{"formula": "C dangling bond (backed by three Si, a C adatom over a second-layer C) with P in place of the C near the interface of SiO2 on the polar faces of 4H-SiC", "case": "0.4 Å from interface 1 on the amorphous SiO2 side, Si-face (0001) 4H-SiC/SiO2 interface", "xc": "hybrid DFT (HSE06)", "remark": "one site in one model; shallow levels aren't counted", "lowest-formation-energy charge state with the Fermi level at the valence band edge of 4H-SiC [e]": 2, "stable charge q for a Fermi energy at the 4H-SiC conduction-band edge [e]": 0.00}